Computed values

Crystal	System	Method	Remark	Arrhenius activation energy of the surface reaction starting from the adsorbed state at 250 °C [eV]	Base-10 logarithm of the unimolecular rate constant from the adsorbed state in s⁻¹ at 250 °C	Decadic logarithm of the reverse reaction rate constant, k in s⁻¹, at 250 °C	log10 of the probability of reaction per gas-surface collision at 250 °C
a-SiO$_{2}$ with an OH site density of 4.1 sites/nm²	reaction [CHO2]* + Ru(EtCp)2 → EtCp* + [CHO2]Ru(EtCp) (Ru(EtCp)2 = bis(ethylcyclopentadienyl)ruthenium) at a full inhibitor layer of HCOOH (bound by HCOOH + OH* → CHO2* + H2O; 4.1 per nm²), in-plane cell area 1.45 nm², pressure of the gas 10 Pa	transition-state theory on rev-vdW-DF2//r2SCAN+rVV10	not checked against measurements; from a constrained structure, not a true saddle; one patch of a glass that a learned potential made; the slab has a lower form; with estimated vibrations	3.31	-20.8	1.7	-33.2
amorphous Si3N4 with 4.3 NH2 and 4.3 NH per nm²	reaction N-H* + Hf(NMe2)4 → N-Hf(NMe2)3* + HNMe2 (Hf(NMe2)4 = tetrakis(dimethylamido)hafnium) at a full inhibitor layer of benzotriazole (bound by benzotriazole + NH2* → C6H4N3* + NH3; 3.4 per nm²), less one molecule per cell,, 1.16 nm² cell, gas at 10 Pa	transition-state theory on rev-vdW-DF2//r2SCAN+rVV10	not checked against measurements; its edge-sharing tetrahedra may be unusually reactive; one patch of a glass that a learned potential made; the slab has a lower form; with estimated vibrations	1.72	-8.1	11.7	-19.7